DFT results

Formula & Symmetry & System & Functional & Remark & Result \\
\hline
reaction W((CH3)3CN)(N(CH3)2)2* → W((CH3)3CN)(N(CH3)2)* + N(CH3)2* on Si-terminated tetragonal WSi2(112) & - & - & r²SCAN+rVV10//rev-vdW-DF2 & the same calculation in rev-vdW-DF2 missed its lab check; the barrier may be too low, as DFT didn't follow the whole path & activation barrier from the adsorbed reactant 0.19 eV \\
bare W(110) surface & - & reaction HfCp(NMe2)3 → Hf(C5H5)(NMe2)2* + NMe2* (HfCp(NMe2)3 = (cyclopentadienyl)tris(dimethylamido)hafnium) at a full inhibitor layer of ethanol (bound by EtOH → C2H5O* + ½ H2; 6.7 per nm²), A = 1.48 nm², P = 10 Pa & transition-state theory on rev-vdW-DF2//r²SCAN+rVV10 & not checked against measurements; from a constrained structure, not a true saddle; the final products' energy is unknown; the inhibitors move aside, over an unknown barrier; with estimated vibrations & log10 of the net rate per site in s⁻¹, ignoring competing reactions (150 °C) -63.3; log10 of the net rate per site in s⁻¹, ignoring competing reactions (250 °C) -52.5; log10 of the net rate per site in s⁻¹, ignoring competing reactions (350 °C) -45.2 \\
S at the metal/ceramic-type coincidence boundary joining Cu(111) to the Si-terminated (111) face of 3C-SiC & - & A = 0.72 nm² per solute, coincidence lattice of 13:9 surface meshes, azimuthal rotation 13.9°, SiC strained by -1.4% and -1.4% & DFT-PBEsol & not checked against measurements; an idealized interface, with no sites tried inside the SiC & segregation energy from a substitutional site in bulk Cu (negative if bound) (most stable site) -1.15 eV \\
amorphous-phase In2O3 & - & In atom (with a share of the trapped electrons; neighbours O at 2.01, 2.15 and 2.17 Å; nearest metal In at 2.73 Å; 5.79 Å from the defect) at interstitial H (charge -1; as a hydroxyl; nearest metals In at 2.6 Å, In at 2.7 Å, In at 2.8 Å, In at 2.9 Å and In at 3.0 Å) & HSE06 on r²SCAN geometries & such values missed their lab check, which had only other elements; a learned potential made the glass; metals trap two of the electrons, and in HSE06 such forms are almost never as stable as charge +1; includes a lasting rearrangement of the glass; the sign means little, as η is near 1 & quadrupole coupling C_Q of ¹¹⁵In 363 MHz; field-gradient asymmetry η 0.98 \\
gas-phase ion-pair formation e⁻ + MoCl(NCMe)2 → Mo(NCMe)2⁺ + Cl⁻ + e⁻ & - & NCMe: acetonitrile & ωB97M-V//ωB97X-D3(BJ) & not checked against measurements & thermochemical threshold energy at 0 K 4.75 eV \\
Hf0.5Zr0.5O2:Be (Pca2₁, 3.12% cation-site substitution, 1.56% of O sites vacant for charge balance) & - & film orientation (111), biaxial strain -2%, alloy model: one Zr16Hf15BeO63 SQS, domain state: single, tensor axes: 1 = long axis, 3 = P direction from the fluorite reference & r²SCAN+rVV10 & not checked against measurements & piezoelectric constant e33 -1.78 C/m²; piezoelectric constant e31 -1.26 C/m²; piezoelectric constant e32 -1.72 C/m²; piezoelectric constant e15 -0.20 C/m²; piezoelectric constant e24 0.68 C/m² \\
a shorted capacitor of wurtzite Al0.67Sc0.33N (0001) between Pt(111) electrodes & - & 8 cation planes thick, ordered alloy with zigzag chains of the rarer cation, fcc Pt strained to fit the film, abrupt single-domain model, with 1/3 N removed for each outermost cation at its top interface, polarized away from the top interface, planes counted from the interface that the polarization points away from & r²SCAN+rVV10 & not checked against measurements & mean cation Bader charge in cation plane 1 2.16 e; mean cation Bader charge in cation plane 2 2.23 e; mean cation Bader charge in cation plane 3 2.23 e; mean cation Bader charge in cation plane 4 2.22 e; mean cation Bader charge in cation plane 5 2.23 e; mean cation Bader charge in cation plane 6 2.23 e \\
low-density amorphous InGaZnO4 (5.53 g/cm³) & - & O atom (bonded to 3 In and 1 Ga; to 2 In and 2 Ga without the defect; 3.97 Å from the defect) at interstitial H (charge +1; as a hydroxyl; nearest metals In at 2.6 Å, In at 2.7 Å, Zn at 2.8 Å, Zn at 3.0 Å and In at 3.1 Å) & DFT (r2SCAN) & not checked against measurements; a learned potential made the glass; without the cell's charged background, about 0.2 eV higher per unit of positive charge; with the core hole its sign may differ & initial-state O 1s binding-energy shift (relative to its element's mean in the defect-free film) 0.33 eV; initial-state O 1s binding-energy shift (relative to the same atom without the defect) -0.15 eV \\
dissociation of adsorbed CCCHO into adsorbed CCCO and H on Cu(111) & - & - & rev-vdW-DF2 & this method missed its lab check & activation barrier from the adsorbed reactant 1.12 eV \\
paired La_Hf and V_O at the 180° DW on (100) in o-Hf0.5Zr0.5O2 (Pca2_1) & - & tetragonal pattern: kept, polar layers: in register, cation order: alternating planes along c, defect charge: +1, positions in nonpolar parent cell: (0, 0, 0) and (0.25, -0.25, -0.25), O site coordination: 3, wall area per defect: 51 Å², wall motion path: O stays in its cation tetrahedron & LDA on r²SCAN+rVV10 geometries & not checked against measurements; depends on the cell's width & barrier for the same area of wall without the defect 0.293 eV \\
Ni in place of one Mo atom 1.1 Å below the Si-terminated tetragonal MoSi2(112) surface & - & - & r²SCAN+rVV10 on rescaled rev-vdW-DF2 geometries & the same calculation in rev-vdW-DF2 missed its lab check on pure metals; metastable, as a structure with a displaced host atom lies lower & substitution energy (Ni taken from ferromagnetic solid Ni, Mo returned to solid Mo) 1.38 eV; segregation energy (from the like site 5.0 Å deep, negative if this site is favored) -0.77 eV \\
aqueous hydrolysis of the Si–O bond in the Zr silicate model cluster Si(OH)3-OZr(OH)3 with the assistance of H3PO4 & - & 3 extra explicit H2O, [etchant] = 1 M, associative pathway & ωB97M-V/SMD//B3LYP-D4 & this method missed its lab check; the metal has fewer neighbors than in many solids, so may react far more easily than its film; the metal may hold too few waters; forms with a further bridge, which can be much lower, were left out & gas-phase electronic part of the Gibbs energy barrier at 25 °C 95.7 kJ/mol; continuum solvation part of the Gibbs energy barrier at 25 °C -17.4 kJ/mol; zero-point part of the Gibbs energy barrier at 25 °C 2.5 kJ/mol; thermal enthalpy part of the Gibbs energy barrier at 25 °C -4.3 kJ/mol; entropic (-TΔS) part of the Gibbs energy barrier at 25 °C 9.2 kJ/mol \\
a-Ta2O5 with an OH site density of 4.7 sites/nm² & - & reaction O-[C5H13O2Si]* + Ru(EtCp)2 → O-Ru(EtCp)* + [C5H13O2Si]EtCp (Ru(EtCp)2 = bis(ethylcyclopentadienyl)ruthenium) at a full inhibitor layer of trimethoxy(propyl)silane (bound by Si(nPr)(OMe)3 + H* → SiC5H13O2* + CH4O; 1.6 per nm²), less one molecule per cell,, 1.27 nm² periodic slab model & HSE06-D3(BJ)//r²SCAN+rVV10 & not checked against measurements; from a constrained structure, not a true saddle; one patch of a glass that a learned potential made; the slab has a lower form & transition-state energy (relative to the separated reactants) 4.68 eV; activation barrier (from the adsorbed state) 5.96 eV \\
In-Zn-O in the amorphous phase (In:Zn at. ratio 1:5) & - & O atom (bonded to 2 In and 2 Zn; 2.96 Å from the defect) at interstitial H (charge +1; as a hydroxyl; nearest metals Zn at 2.4 Å, In at 2.8 Å, Zn at 2.8 Å, Zn at 2.8 Å and In at 2.9 Å) & LAK on r²SCAN geometries & such values missed their lab check; a learned potential made the glass; includes a lasting rearrangement of the glass & quadrupole coupling C_Q of ¹⁷O 1.17 MHz \\
Hf0.5Zr0.5O2 in the polar orthorhombic Pca2_1 phase & - & (111) film, 0% biaxial strain, Hf16Zr16O64 SQS cell, homogeneous polarization switching via Pbcm with O crossing the cation planes & r²SCAN+rVV10 & - & volume per cation site (at the transition state) 32.88 Å³; theoretical band gap (at the transition state) 4.67 eV \\
reaction Ti(N(CH3)2)(Cp)* → Ti(N(CH3)2)* + (Cp)* on Al-terminated γ-TiAl(110) & - & - & RPBE//rev-vdW-DF2 & this method puts whole depositions too far uphill; may include the slab's own magnetism & reaction energy (each species adsorbed separately) 1.50 eV \\
inward hydrogen diffusion at CoSi2(111) (Si-terminated) & - & the most weakly bound atom of an adsorbed layer of 10.1 H atoms/nm² (5 per cell), with the others left on the surface, from its most stable site up to 2.58 Å deep to that 2.58 to 5.16 Å deep, no tunneling & r²SCAN+rVV10 + harmonic transition-state theory on rescaled rev-vdW-DF2 geometries and vibrations & not checked against measurements; the thin clean slab is slightly more stable with its upper planes slid & log10 of the rate constant in s⁻¹ (200 °C) 10.8; log10 of the rate constant in s⁻¹ (300 °C) 11.2; log10 of the rate constant in s⁻¹ (400 °C) 11.5 \\
the La adatom on La-terminated C15 Al2La(331) & - & ideal cut, lowest-energy termination & RPBE & not checked against measurements; its lowest form is La on Al's site plus Al adatom; uses lower magnetic states in which it wasn't relaxed; this ideal face wouldn't be stable in equilibrium & effective formation energy (against the bulk, stoichiometric crystal at 300 °C) 0.13 eV \\
CH3-capped (101) facet of SiO2 in the α-cristobalite phase with 4.9 Si–CH3 bonds per nm² & - & C atom (in C4F6; bonded to 2 F and C, and to C of the surface) of reacted hexafluorobutadiene (turned into C5H3F6 (with CH3 from the slab, on Si)), surface concentration Γ = 0.61 nm⁻² & r²SCAN ΔSCF on r²SCAN+rVV10 geometries & its lab check passed, but had no case like this; other products may be lower & core-level C 1s binding energy (from the vacuum level of the adsorbate-free surface, calibrated to one measured line) 294.76 eV \\
MgO & Fm-3m & Ce on Mg's site, charge +2 & PBEsol (partly with r²SCAN force constants) + T-matrix & not checked against measurements; the defect's scattering is probably a little low; a weak resonance can come from the cell's size & resonant phonon-scattering frequency 3.9 THz \\
gas-phase dissociative electron attachment e⁻ + CaMe2 → CaMe⁻ + CH3 & - & - & PBE0-D3(BJ)//ωB97X-D3(BJ) & not checked against measurements & thermochemical threshold energy at 0 K 1.16 eV \\
wurtzite gallium nitride & P63mc & Li substituting for Ga, defect charge -1, electron spin 1/2, point symmetry close to C_3v & DD-PBE0 on HSE06 geometries & - & net spin on all the Ga atoms -0.02 electrons; net spin on all the Li atoms 0.02 electrons; net spin on all the N atoms 1.00 electrons \\
the gas-phase reaction BF2(OH) → BF(OH) + F & - & - & CCSD(T)//PBE0-D3(BJ) & not checked against measurements & bond dissociation enthalpy at 298 K 704.6 kJ/mol \\
the gas-phase reaction FeCpI(CO)2 → FeCp(CO)2 + I & - & - & a collision-limit estimate on PBE0-D3(BJ) & not checked against measurements & log10 of an upper bound on the high-pressure rate constant in s⁻¹ (200 °C) -3.6; log10 of an upper bound on the high-pressure rate constant in s⁻¹ (300 °C) 0.0; log10 of an upper bound on the high-pressure rate constant in s⁻¹ (400 °C) 2.6 \\
V_O in TiN(001)/m-HfO2(010)/TiN(001) with 3.7 additional O/nm² & - & in m-HfO2, 4.3 Å from the outermost atomic plane of the electrode at interface 2, coordinated by 4 Hf, 9.4×10¹³ cm⁻² & LAK & one site in one model; includes a wider rearrangement of the stack; only its sign was checked against measurements & shift of the electron barrier (positive if the effective work function rises) -0.22 eV \\
bare TiN(100) surface & - & reaction RuCp2 → C10H9Ru* + H* (by C-H scission, on the surface's metal atoms; RuCp2 = bis(cyclopentadienyl)ruthenium) at a full inhibitor layer of pyridine (bound by pyridine → C5H4N* + ½ H2; 4.5 per nm²), A = 1.78 nm², P = 10 Pa & transition-state theory on r²SCAN+rVV10 & not checked against measurements; from a constrained structure, not a true saddle; other bonds change too; the final products' energy is unknown; with estimated vibrations & log10 of the net rate per site in s⁻¹, ignoring competing reactions (150 °C) -47.9; log10 of the net rate per site in s⁻¹, ignoring competing reactions (250 °C) -38.7; log10 of the net rate per site in s⁻¹, ignoring competing reactions (350 °C) -32.4 \\
an N dangling bond (backed by two Si) near the interface of nitrided SiO2 on Si0.75Ge0.25(110) strained to Si & - & 0.2 Å into the Si0.75Ge0.25 from interface 2 & hybrid DFT (HSE06) & one site in one model; shallow levels aren't counted; the defect moves or rebonds away from this site & stable charge with the Fermi level at the VBM of Si0.75Ge0.25 1 e; stable charge with the Fermi level at the CBM of Si0.75Ge0.25 0.00 e \\
SiH(SiH3)(OH)-SiH3(aq) & - & before the bond indicated by the dash is attacked & ωB97M-V/SMD//B3LYP-D4 & - & Si-Si Wiberg bond order (bond to the leaving group) 0.96; intrinsic atomic orbital charge on the central Si 0.70 e; intrinsic atomic orbital charge on the leaving Si 0.35 e; HOMO energy -9.280 eV; LUMO energy (may be a diffuse state) 0.769 eV \\
OH-covered m-HfO2(001) with 7.6 nm⁻² bridge-bonded OH & - & etch step *Hf + *OH + HBr(g) → *Hf-Br + H2O(g) (HBr turning OH into H2O), in-plane supercell area: 1.06 nm2 & rev-vdW-DF2//r²SCAN+rVV10 & not checked against measurements & adsorption energy before reaction (negative if bound) -0.33 eV; reaction energy (from the separated reactants to the separated products) 0.15 eV \\
ceria (CeO2) & - & Na substituting for Ce & DFT (r2SCAN) & - & distance from the Na atom to its nearest neighbour, O (charge +1) 2.21 Å; displacement of the Na atom from the lattice site (charge +1) 0.49 Å; distance from the Na atom to its nearest neighbour, O (charge 0) 2.25 Å; displacement of the Na atom from the lattice site (charge 0) 0.38 Å; distance from the Na atom to its nearest neighbour, O (charge -3) 2.49 Å; displacement of the Na atom from the lattice site (charge -3) 0.00 Å \\
reaction Ti(CH3)2Cp2* + H* → Ti(CH3)Cp2* + CH4* on Al-terminated Al3Ti(110) & - & - & r²SCAN+rVV10//rev-vdW-DF2 & this method puts whole depositions too far uphill & reaction energy (each species adsorbed separately) -0.79 eV \\
Cl⁺ elimination from NFCl2⁺ in vacuum to yield NFCl & - & - & ωB97M-V//ωB97X-D3(BJ) & not checked against measurements & dissociation energy at 0 K 4.29 eV \\